Calculated properties

We ran r2SCAN+rVV10 on SnMo3S3 [P63/m] and found that its density is 6.46 g cm⁻³, its formation energy ΔE_cp relative to the most competing phases is 170 meV/atom, its atomization energy per atom is 4.85 eV atom⁻¹ and its total DOS at the Fermi energy is 0.51 per eV per atom.

When EuSn3 [No. 221] is calculated with DFT-PBE, the density is 7.73 g cm⁻³, the formation energy ΔE_cp relative to the most competing phases is -47 meV/atom, the atomization energy per atom is 3.37 eV atom⁻¹ and the total DOS at the Fermi energy is 0.34 per eV per atom.

When caesium metaphosphate (CsPO3) [No. 14] is calculated with DFT-r2SCAN, the density is 3.77 g cm⁻³, the formation energy ΔE_cp relative to the most competing phases is -93 meV/atom and the atomization energy per atom is 4.97 eV atom⁻¹.

We ran r2SCAN+U on NiCoAlO4 [No. 13] and found that its density is 5.31 g cm⁻³ and its formation energy ΔE_cp relative to the most competing phases is 33 meV/atom.

We ran DFT-r2SCAN on CaMgAgAu [No. 216] and found that its density is 7.28 g cm⁻³, its formation energy ΔE_cp relative to the most competing phases is 67 meV/atom, its atomization energy per atom is 2.99 eV atom⁻¹ and its total DOS at the Fermi energy is 0.42 per eV per atom.

We ran DFT-r2SCAN on pyrite-type MnTe2 [Pa-3] and found that its density is 6.13 g cm⁻³, its formation energy ΔE_cp relative to the most competing phases is 0 meV/atom, its atomization energy per atom is 2.99 eV atom⁻¹ and its total DOS at the Fermi energy is 0.02 per eV per atom. In the lab, it shows a density of 6.15 g/cm³ (from lattice constant).

We ran DFT-r2SCAN on NaAlSi2N4 [No. 4] and found that its density is 3.18 g cm⁻³ and its atomization energy per atom is 5.32 eV atom⁻¹.

When ScPtAl2 [Cmcm] is calculated with DFT-r2SCAN, the density is 7.06 g cm⁻³, the formation energy ΔE_cp relative to the most competing phases is -22 meV/atom, the atomization energy per atom is 5.27 eV atom⁻¹ and the total DOS at the Fermi energy is 0.37 per eV per atom.

We ran DFT-r2SCAN on GdCu4Au [No. 216] and found that its density is 11.31 g cm⁻³, its formation energy ΔE_cp relative to the most competing phases is -17 meV/atom, its atomization energy per atom is 4.15 eV atom⁻¹ and its total DOS at the Fermi energy is 0.49 per eV per atom.

We ran r2SCAN+rVV10 on K2LiAsS4 [I-42m] and found that its density is 2.57 g cm⁻³, its formation energy ΔE_cp relative to the most competing phases is 12 meV/atom and its atomization energy per atom is 3.38 eV atom⁻¹.

When VCrNi4 [No. 47] is calculated with DFT-r2SCAN, the density is 8.42 g cm⁻³, the formation energy ΔE_cp relative to the most competing phases is 38 meV/atom, the atomization energy per atom is 4.57 eV atom⁻¹ and the total DOS at the Fermi energy is 0.80 per eV per atom.

When SrAg6O8 [No. 225] is calculated with DFT-r2SCAN, the density is 5.71 g cm⁻³, the formation energy ΔE_cp relative to the most competing phases is 59 meV/atom, the atomization energy per atom is 3.32 eV atom⁻¹ and the total DOS at the Fermi energy is 0.52 per eV per atom.

We ran r2SCAN+U on LiMnFeF6 [P21] and found that its density is 3.58 g cm⁻³ and its formation energy ΔE_cp relative to the most competing phases is 47 meV/atom.

We ran DFT-r2SCAN on modified-fluorite ruthenia and found that its density is 7.76 g cm⁻³, its formation energy ΔE_cp relative to the most competing phases is 74 meV/atom, its atomization energy per atom is 5.11 eV atom⁻¹ and its total DOS at the Fermi energy is 0.41 per eV per atom. Experiment gives RuO2 (P42/mnm) a cohesive energy of 5.02 eV per atom (heats of formation). Experiment gives RuO2 (rutile, P42/mnm) a density of 6.97 g/cm³.

When KMnF6 [No. 12] is calculated with r2SCAN+U, the density is 3.13 g cm⁻³ and the formation energy ΔE_cp relative to the most competing phases is 52 meV/atom.

We ran r2SCAN+rVV10 on Li2MnCl4 [No. 74] and found that its density is 2.49 g cm⁻³, its formation energy ΔE_cp relative to the most competing phases is 0 meV/atom and its atomization energy per atom is 3.64 eV atom⁻¹.

When Hf2TeO6 [No. 41] is calculated with DFT-r2SCAN, the density is 8.63 g cm⁻³, the formation energy ΔE_cp relative to the most competing phases is 87 meV/atom and the atomization energy per atom is 6.37 eV atom⁻¹.

We ran DFT-r2SCAN on Ca2Rh3Al [No. 166] and found that its density is 6.49 g cm⁻³, its formation energy ΔE_cp relative to the most competing phases is -3 meV/atom, its atomization energy per atom is 4.66 eV atom⁻¹ and its total DOS at the Fermi energy is 0.42 per eV per atom.

We ran r2SCAN+rVV10 on TaNb4Se4 [No. 87] and found that its density is 8.57 g cm⁻³, its atomization energy per atom is 5.93 eV atom⁻¹ and its total DOS at the Fermi energy is 0.453 per eV per atom.

When dirubidium manganese tetrachloride (Rb2MnCl4) [No. 139] is calculated with r2SCAN+U, the density is 2.93 g cm⁻³ and the formation energy ΔE_cp relative to the most competing phases is -5 meV/atom. In experiments on Rb2MnCl4 (I4/mmm), the density is 2.96 g/cm³ (K2NiF4 type, pycnometry).

We ran r2SCAN+U on Fe2O3 [P-1] and found that its density is 4.83 g cm⁻³ and its formation energy ΔE_cp relative to the most competing phases is 65 meV/atom. Experimentally, Fe2O3 (hematite, R-3c) has a density of 5.12 g/cm³.

We ran DFT-PBE on orthorhombic barium metasilicate and found that its density is 4.28 g cm⁻³ and its atomization energy per atom is 6.13 eV atom⁻¹. As measured, BaSiO3 (P212121) has a density of 4.399 g/cm³ (orthorhombic, 298 K).

We ran DFT-r2SCAN on ScRh2Al [No. 194] and found that its density is 7.11 g cm⁻³, its formation energy ΔE_cp relative to the most competing phases is 292 meV/atom, its atomization energy per atom is 5.49 eV atom⁻¹ and its total DOS at the Fermi energy is 0.75 per eV per atom.

We ran DFT-r2SCAN on La3Yb3Sb4 [No. 129] and found that its density is 7.29 g cm⁻³, its atomization energy per atom is 4.05 eV atom⁻¹ and its total DOS at the Fermi energy is 0.588 per eV per atom.

When Te4O11F2 [No. 5] is calculated with DFT-r2SCAN, the density is 6.20 g cm⁻³, the formation energy ΔE_cp relative to the most competing phases is 37 meV/atom and the atomization energy per atom is 3.54 eV atom⁻¹.

When Ni8Zn2Ga3Ge3 [R3] is calculated with DFT-PBE, the density is 8.39 g cm⁻³, the formation energy ΔE_cp relative to the most competing phases is 3 meV/atom, the atomization energy per atom is 4.03 eV atom⁻¹ and the total DOS at the Fermi energy is 0.19 per eV per atom.

We ran r2SCAN+U on V2O3(OH) [No. 26] and found that its density is 4.08 g cm⁻³ and its formation energy ΔE_cp relative to the most competing phases is 9 meV/atom.

When HfRe2 [No. 194] is calculated with DFT-PBE, the density is 17.58 g cm⁻³, the formation energy ΔE_cp relative to the most competing phases is -115 meV/atom, the atomization energy per atom is 7.75 eV atom⁻¹ and the total DOS at the Fermi energy is 0.76 per eV per atom.

When KAuSe [No. 63] is calculated with DFT-PBE, the density is 5.37 g cm⁻³, the formation energy ΔE_cp relative to the most competing phases is -40 meV/atom and the atomization energy per atom is 2.93 eV atom⁻¹.

When KPbF3 [No. 161] is calculated with DFT-r2SCAN, the density is 5.24 g cm⁻³, the formation energy ΔE_cp relative to the most competing phases is 7 meV/atom and the atomization energy per atom is 3.96 eV atom⁻¹.

We ran DFT-r2SCAN on calcite-type barium carbonate and found that its density is 3.84 g cm⁻³, its formation energy ΔE_cp relative to the most competing phases is 75 meV/atom and its atomization energy per atom is 6.01 eV atom⁻¹. In experiments on BaCO3 (γ (orthorhombic), Pnma), the density is 4.28 g/cm³.

We ran r2SCAN+rVV10 on Cs3Y2Br9 [No. 164] and found that its density is 4.23 g cm⁻³, its formation energy ΔE_cp relative to the most competing phases is 16 meV/atom and its atomization energy per atom is 3.90 eV atom⁻¹.